First-principles data

r2SCAN+rVV10 gives WMo2STe3Se2 (space group Cm) ((001) in-plane biaxial strain of +3%, no out-of-plane cell relaxation) a softest optical mode frequency at q = 0 (negative if unstable) of 75.98 cm-1.
DFT-HSE06 predicts that intermetallic AgCu (space group R-3m) has a volume per atom of 15.1 A^3/atom.
MACE-MPA-0 (machine-learned potential) predicts that intermetallic LuCoIn5 (space group P4/mmm) has a formation energy from the elements of -0.21 eV per atom.
DFT-HSE06 gives intermetallic TiNbMoAl (space group P4mm) ([001], [110] shear strain component = +1.8%) a softest optical mode frequency at q = 0 (negative if unstable) of 152.1 cm-1.
revTPSS predicts that HfZrCN (space group P-6m2) has a density of states within about 0.2 eV of the Fermi energy of 0.246 states/eV per atom.
PET-OMat-S (machine-learned potential) predicts that Hg2MnZnS2Se2 (space group Cm) (remark: not the ground state) has a formation energy from the elements of -0.38 eV per atom.
DFT (LDA) gives rubidium gold iodide (Rb3AuI2) (space group Immm) a transverse acoustic velocity v_T in polycrystalline form of 1.150 km s⁻¹ and a Debye temperature (elastic) of 109.8 K.
SevenNet-0 (machine-learned potential) predicts that intermetallic TaIrAl (space group P-62m) has a volume per atom of 15.8 A^3/atom.
DFT-PBEsol predicts that rhodium zinc germanide (Rh4ZnGe2) (space group P4/mmm) has a softest optical mode frequency at q = 0 (negative if unstable) of 118.4 cm-1, a ρ_ab (phonon-limited, 300 K) of 5.097 μΩ cm, a phonon-limited resistivity along the c axis at 300 K of 5.123 μΩ cm, an electron-phonon coupling parameter of 0.162 and an electronic mean free path ℓ at 300 K of 22.78 nm.
DFT-PBEsol predicts that lutetium indium tungsten oxide (LuInW2O8) (space group P-3m1) has a Debye temperature (elastic) of 194.3 K.
DFT-HSE06 predicts that intermetallic Pd2AlGa (space group P4/mmm) (remark: doubtful) has a ΔH_mix relative to PdAl (Pm-3m) and PdGa (Pm-3m) of 2.963 meV atom⁻¹.
DSH+SOC gives Cs3KPb4O6 (space group R3) a computed band gap E_g of 2.66 eV.
DFT-PBEsol gives intermetallic Au2NiIn (space group I4/mmm) a volume per atom of 16.1 A^3/atom.
When Zn0.6Mg0.4O (alloy, wurtzite, P63mc) is measured, the optical gap is 4.35 eV (film, 298 K, approximate, excitonic absorption edge, barrier layers, optical transmittance). RS-DDH predicts that Mg2Zn3O5 (space group Imm2) has a computed E_g (direct) of 4.105 eV.
DFT-r2SCAN gives Be2Zn2TeSe3 (space group Pm) (-1% equibiaxial strain in (100)) a strain-induced change in total energy of 1.989 meV atom⁻¹ and a half-trace of the in-plane stress tensor (compression negative) of -1.528 GPa.
DFT-r2SCAN gives intermetallic NiAu4 (space group I4/m) (remark: doubtful: the average over energy may be far from the value at the Fermi level itself, and can even change the other way) a density of states within about 0.4 eV of the Fermi energy of 0.701 states/eV per atom.
MACE-MPA-0 (machine-learned potential) predicts that SnGe2SiS8 (space group P-4) (remark: without LO-TO splitting) has a highest optical phonon frequency at Γ of 465 cm-1.
DFT-r2SCAN gives YSF (space group Pnma) (-3% biaxial strain in the (001) plane, other dimensions held) a strain-induced change in total energy of 16.26 meV atom⁻¹ and a half-trace of the in-plane stress tensor (compression negative) of -4.543 GPa.
r2SCAN+rVV10 gives Ni2CuAgC8N8 (space group Amm2) (remark: doubtful: the cell and its end members may not have kept one structure) a ΔH_mix relative to NiCuC4N4 (Cmcm) and NiAgC4N4 (Cmcm) of 11.54 meV atom⁻¹.
DFT-r2SCAN gives intermetallic Cd4LaY (space group F-43m) (same cell size and shape as Mg4LaY) a density of states within about 0.2 eV of the Fermi energy of 0.789 states/eV per atom, a Drude ħω_p (rms average over x, y and z) of 3.628 eV and a (ρλ)_avg over directions of 16.28 10⁻¹⁶ Ω m².
DFT-PBEsol gives rubidium gallium indium chloride (RbGaIn2Cl6) (space group R3) (same cell size and shape as RbScIn2Cl6) a softest optical mode frequency at q = 0 (negative if unstable) of 37.59 cm-1.
DFT-r2SCAN predicts that yttrium vanadium copper telluride (YVCu2Te4) (space group P2/m) has a magnetization M of 0.28 μ_B/atom.
SCAN predicts that CaGaPO (space group P3m1) has a computed band gap E_g of 2.21 eV.
rev-vdW-DF2 predicts that AlNH2 (space group Cm) has a volume per atom of 10.0 A^3/atom.